First-principles data

According to r2SCAN+D3(BJ), ordered In0.5Ga0.5Se (P3m1, #156) has a hole mass (harmonic mean over directions) of 0.248 m_e.

At the r2SCAN+rVV10 level, TiSn4S9Se (Cm) shows a hole mass (harmonic mean over directions) of 0.719 m_e.

According to r2SCAN+D3(BJ), FInS4Sb2 (C2/m, #12) has a hole mass (harmonic mean over directions) of 1.168 m_e.

According to r2SCAN, AcLaSe3TeTl2 (Pm, #6) has a hole mass (harmonic mean over directions) of 0.365 m_e, a shear modulus (Hill average) of 17.91 GPa, a Young's modulus (Hill average) of 45.58 GPa, an energy of mixing from AcLaTl2Se4 and AcLaTl2Te4 in the P2/m structure of 3.135 meV/atom, a Poisson's ratio (Hill average) of 0.272 and a longitudinal speed of sound in a polycrystal of 2.911 km/s.

At the r2SCAN level, Cs2K4Pd3PtRb2Te8 (P1, #1) shows a hole mass (harmonic mean over directions) of 0.677 m_e and an energy of mixing from CsRbK2Pt2Te4 and CsRbK2Pd2Te4 in the C2 structure of 0.903 meV/atom.

According to r2SCAN+D3(BJ), an ultrathin sheet of β-arsenic tritelluride (layer count 2) has a hole mass (harmonic mean over directions) of 0.298 m_e.

According to r2SCAN, Cd3Hg2Te5 (Imm2) has a hole mass (harmonic mean over directions) of 0.119 m_e.

At the rVV10 level, a sheet of Hf3Zr2S4Se6 (Cm) (1 layer) shows a hole mass (harmonic mean over directions) of 0.205 m_e.